Task: estimate the DFT (r2SCAN) result for ZnS in P3m1 (+0.8% biaxial strain in the (0001) plane).
Answer: lowest Γ-point phonon frequency excluding acoustic modes (imaginary reported as negative) 34.05 cm^-1, mean clamped-ion dielectric constant 5.405, direction-averaged n(0) 2.325 and birefringence Δn (ne − no) -0.001
As measured, unstrained ZnS (phase not stated) has an electronic permittivity of 5 and a refractive index of 2.35 (visible to near-IR). As measured, unstrained ZnS (wurtzite, P63mc) has a size of the birefringence of 0.004 (single crystal, at 1400 nm).

Task: estimate the hybrid DFT (HSE06) result for Zr5Co in P4/mmm (on the lattice of Ti5Co).
Answer: lowest Γ-point phonon frequency excluding acoustic modes (imaginary reported as negative) 90.38 cm^-1

Task: estimate the SevenNet-0 (machine-learned potential) result for Cr2Ti3 in R-3m, #166 (in the Ti3Mo2 lattice).
Answer: lowest Γ-point phonon frequency excluding acoustic modes (imaginary reported as negative) 69.18 cm^-1

Task: estimate the SevenNet-0 (machine-learned potential) result for SnCdSe2 in P4/mmm, #123.
Answer: lowest Γ-point phonon frequency excluding acoustic modes (imaginary reported as negative) -39.07 cm^-1

Q: What does SevenNet-0 (machine-learned potential) give for MoTi5CN5 in P3m1, #156?
A: The lowest Γ-point phonon frequency excluding acoustic modes (imaginary reported as negative) is 67.09 cm^-1.

Task: estimate the HISS result for AuSn2 in R-3m (+2.25% shear strain between [11-20] and [0001]) (remark: doubtful: it relaxed to a cell whose proportions differ from the given one's by over 8%).
Answer: lowest Γ-point phonon frequency excluding acoustic modes (imaginary reported as negative) 95.81 cm^-1

Task: estimate the AM05 result for hexagonal WSi2.
Answer: lowest Γ-point phonon frequency excluding acoustic modes (imaginary reported as negative) 155.8 cm^-1

Task: estimate the SevenNet-0 (machine-learned potential) result for PtNb2 in I4/mcm, #140.
Answer: lowest Γ-point phonon frequency excluding acoustic modes (imaginary reported as negative) 40.86 cm^-1